{"formula": "LiSn₂S₄", "sg": "No. 227", "case": "element: Sn", "xc": "r2SCAN, with a core hole", "mean Sn 3d5/2 BE (with core hole) [eV]": 485.62, "largest Sn 3d5/2 core-level shift between any two sites [eV]": 0.00}